{"formula": "Cs2AgInCl6 double perovskite", "sg": "Fm-3m", "xc": "r²SCAN+rVV10", "magnetic moment [μB/atom]": 0.0}
{"formula": "rhombohedral Ni10Co5O16", "sg": "R-3m", "xc": "r²SCANh", "remark": "the magnetic order is undecided", "magnetic moment [μB/atom]": 0.2}
{"formula": "tetragonal PrOI", "sg": "P4/nmm", "xc": "r2SCAN meta-GGA", "remark": "4f moments left out", "magnetic moment [μB/atom]": 0.0}
{"formula": "rhombohedral Ru5Os3PdPt", "sg": "R-3m", "xc": "HSE06+D3", "magnetic moment [μB/atom]": 0.1}
{"formula": "Ni2CuSi", "sg": "I4/mmm", "xc": "DFT (PBEsol)", "magnetic moment [μB/atom]": 0.0}
{"formula": "LiRh3O6", "sg": "I41/amd", "xc": "r2SCAN meta-GGA", "remark": "the magnetic order is undecided", "magnetic moment [μB/atom]": 0.2}
{"formula": "monoclinic KCoMnTe2", "sg": "Cc", "xc": "r2SCAN meta-GGA", "remark": "the magnetic order is undecided", "magnetic moment [μB/atom]": 0.0}
{"formula": "tetragonal PbMgTeO6", "sg": "P42nm", "xc": "r2SCAN meta-GGA", "magnetic moment [μB/atom]": 0.0}
{"formula": "trigonal MgAl3As3Te", "sg": "P3m1", "xc": "r²SCAN+rVV10", "magnetic moment [μB/atom]": 0.0}
{"formula": "tetragonal BaIr2P4", "sg": "I4/mmm", "xc": "r2SCAN meta-GGA", "magnetic moment [μB/atom]": 0.0}
{"formula": "triclinic NaLa7Ta7IO32", "sg": "P1", "xc": "r²SCANh", "magnetic moment [μB/atom]": 0.0}
{"formula": "tetragonal Li5IrSn2", "sg": "P-4m2", "xc": "r2SCAN meta-GGA", "magnetic moment [μB/atom]": 0.0}